Calculated properties

When Sb replacing Ge in Sr3Ge2B6O16 (space group P-1, no. 2) (at the defect's most favorable μ limit) is calculated with r2SCAN with HSE06 band edges, the ΔE_f(q = +1) with the Fermi energy at the VBM is -1.03 eV and the ΔE_f(q = 0) with the Fermi energy at the VBM is 2.09 eV.
When interstitial Nb in fergusonite YNbO4 (space group C2/c) (in the growth that favours it most) is calculated with r2SCAN with HSE06 band edges, the ΔE_f(q = -1) with the Fermi energy at the VBM is 7.68 eV.
We ran r2SCAN with HSE06 band edges on a Ba antisite on the Sn site in BaSn2O3 (space group C2/c, no. 15) (at the defect's most favorable μ limit) and found that its ΔE_f(q = 0) with the Fermi energy at the VBM is 0.67 eV.
We ran r2SCAN with HSE06 band edges on Nb replacing Ti in Sr4Zr3TiO12 (space group P-1, no. 2) (at the defect's most favorable μ limit) (remark: further charges may be stable) and found that its ΔE_f(q = +1) with the Fermi energy at the VBM is -3.87 eV.
When F on O's site in MgNb2O6 (space group Pbcn) (site 8d at 0.08 0.12 0.59, in the growth that favours it most) is calculated with r2SCAN with HSE06 band edges, the ΔE_f(q = 0) with the Fermi energy at the VBM is 0.77 eV.
We ran r2SCAN with HSE06 band edges on vanadium replacing Mg in Mg2ZnO3 (space group Cmc21, no. 36) (at the defect's most favorable μ limit) (remark: further charges may be stable) and found that its ΔE_f(q = +3) with the Fermi energy at the VBM is -5.94 eV, its ΔE_f(q = +2) with the Fermi energy at the VBM is -4.79 eV and its ΔE_f(q = +1) with the Fermi energy at the VBM is -2.67 eV.
We ran r2SCAN with HSE06 band edges on interstitial Ba in Ba2VN3 (space group Cmce) (in the growth that favours it most) (remark: further charges may be stable) and found that its ΔE_f(q = +2) with the Fermi energy at the VBM is -0.61 eV and its ΔE_f(q = +1) with the Fermi energy at the VBM is 1.61 eV.
When Mn replacing Cd in NaCdAs (space group Pnma, no. 62) (at the defect's most favorable μ limit) is calculated with r2SCAN with HSE06 band edges, the ΔE_f(q = +2) with the Fermi energy at the VBM is 0.97 eV and the ΔE_f(q = 0) with the Fermi energy at the VBM is 0.34 eV.